Calculated properties

* gaseous GeFCl3⁻, doublet, anion of: trichlorofluorogermane: ωB97X-D3(BJ) largest angle subtended at Ge by Cl and F 100 deg
* low-density amorphous InGaZnO4 (5.53 g/cm³), In atom (neighbours O at 2.03, 2.14, 2.14 and 2.27 Å; H at 1.87 Å; nearest metal Zn at 3.19 Å; 1.87 Å from the defect) at an O vacancy holding one H (charge 0; as H on metal; the missing O was bonded to 2 In and 1 Zn; nearest metals Zn at 1.9 Å, In at 2.2 Å, In at 2.2 Å, In at 3.2 Å and Zn at 3.2 Å): LAK on r²SCAN geometries (remark: not checked against measurements; a learned potential made the glass; it may ionize in a larger cell; the isotropic part lacks core polarization; this form is never the stable one in HSE06) Fermi contact term for ¹¹⁵In 152 MHz, ¹¹⁵In hyperfine interaction along the principal axis of weakest coupling 141 MHz, ¹¹⁵In A-tensor principal value (middle by absolute value) 142 MHz, A_max(¹¹⁵In) (hyperfine principal value of largest magnitude) 173 MHz
* elementary step BHF2* + * → BHF* + F* on Mo(111): r²SCAN+rVV10//rev-vdW-DF2 (remark: the same calculation in rev-vdW-DF2 missed its lab check) energy barrier for the surface reaction from the adsorbed initial state 0.25 eV, ETS relative to the gas-phase reactant -1.20 eV
* Si28B24N54C8H10 model of amorphous SiBCN with 8 at.% hydrogen, reaction B-N + H2 → B-H + H-N of one molecule with one B-N bond, attack on B bonded to 2 N and 1 C at one representative 1.49 Å bond, displacing N bonded to 1 B and 2 Si at 104° and 129° to the breaking bond: PBE0-D3(BJ) on r²SCAN+rVV10 geometries (remark: not checked against measurements; the glass is a bond-switching model; this glass's gap and easiest reactions may be those of defects) reactant complex energy with respect to the isolated molecule and the empty glass -0.18 eV